Task: estimate the DFT (r2SCAN) result for interstitial W in wurtzite GaN (P63mc) (charge 0) (remark: such values missed their lab check; metastable, as the same atoms form a lower defect).
Answer: initial-state N 1s core-level shift ΔE_B with respect to the perfect crystal for the atom at 3.7 Å from the defect centre 0.14 eV, initial-state N 1s core-level shift ΔE_B with respect to the perfect crystal for the atom at 4.2 Å from the defect centre 0.21 eV and initial-state N 1s core-level shift ΔE_B with respect to the perfect crystal for the atom at 4.3 Å from the defect centre -0.17 eV